Crystal, Space group, Method, Result
cesium zinc phosphide (CsZn4P3), "P4/mmm, tetragonal", DFT-r2SCAN, number of electrons in occupied 5p states per Cs atom 6.0; centre of gravity of the occupied Cs 5p states with respect to the top of the valence band -9.17 eV; number of electrons in occupied 3d states per Zn atom 10; centre of gravity of the occupied Zn 3d states with respect to the top of the valence band -7.40 eV; number of electrons in occupied 3p states per P atom 4.7; centre of gravity of the occupied P 3p states with respect to the top of the valence band -2.80 eV
C20H30N2O6P2, "P-1, triclinic", r2SCAN+rVV10, computed bandgap energy 3.62 eV
bismuth gold oxide (Bi3AuO6), "Cmc2_1, orthorhombic", r2SCAN shifted to the HSE06 gap, direct-transition absorption onset at α = 1 × 10⁴ cm⁻¹ 2.91 eV; computed blueshift of the absorption onset from the bandgap 0.11 eV; direct-transition absorption onset at α = 10 × 10⁴ cm⁻¹ 3.26 eV; α_direct at λ = 589 nm 0.00 per μm; theoretical maximum power conversion efficiency of a 0.5 μm thick solar cell from direct absorption 5.4 %
intermetallic La2Pt3AgGa4, "P-4m2, tetragonal", DFT-r2SCAN, free-carrier plasma energy without interband screening 4.25 eV; lowest unscreened intraband plasma energy over electric-field directions 2.59 eV; lowest plasmon frequency 13.22 eV; Q_LSP (−ε′/ε″) at 633 nm 0.57; percentage of solar radiation absorbed by an opaque slab 37 %; visible transmittance T_vis at a film thickness of 10 nm 34 %